First-principles data

| compound | system | functional | remark | energy barrier from the adsorbed reactants to the transition state [eV] | ΔETS vs. isolated reactants [eV] | reverse barrier [eV] |
|---|---|---|---|---|---|---|
| β-Si₃N₄(101̄0) with surface group densities of 4.5 nm⁻² for NH₂ and 4.5 nm⁻² for NH | etch step (*N)3Si(NH2) + HF(g) → (*N)2SiF(NH2) + *NH (HF breaking the Si-N back bond), lateral cell size: 1.32 nm² | r2SCAN+rVV10 | this method missed its lab check on barriers; a higher saddle may lie on the way | 1.70 | 0.83 | 1.42 |